Calculated properties

We ran DFT (PBEsol) on Zr2VN (Immm) and found that its density of states within about 0.2 eV of the Fermi energy is 0.890 states/eV per atom, its avg. Fermi velocity v_F is 2.282 10⁵ m/s, its polycrystalline shear modulus in the Voigt-Reuss-Hill approximation is 68.35 GPa, its modulus of elasticity (Hill average) is 179.4 GPa, its direction-averaged ω_p is 3.226 eV and its direction-averaged resistivity scaling figure of merit (ρ_0λ) is 12.99 10⁻¹⁶ Ω m².
We ran WC on HgSbAs (R3m) and found that its density of states within about 0.2 eV of the Fermi energy is 0.375 states/eV per atom and its avg. Fermi velocity v_F is 9.433 10⁵ m/s.
We ran optB86b-vdW on Nb6Cr (C2/m) and found that its density of states within about 0.2 eV of the Fermi energy is 1.274 states/eV per atom.
When HfZn3 (Pm-3m) is calculated with r2SCAN-L, the density of states within about 0.2 eV of the Fermi energy is 0.602 states/eV per atom and the avg. Fermi velocity v_F is 4.952 10⁵ m/s.